Ir$_4$LaSrGe$_4$ in P4/mmm; r²SCAN; average net Bader charge per Sr atom 1.40 e; average net Bader charge per La atom 1.61 e; average net Bader charge per Ir atom -0.85 e; average net Bader charge per Ge atom 0.10 e
PtYbGe$_2$ in Immm; r²SCAN; average net Bader charge per Yb atom 1.48 e; average net Bader charge per Pt atom -1.30 e; average net Bader charge per Ge atom -0.09 e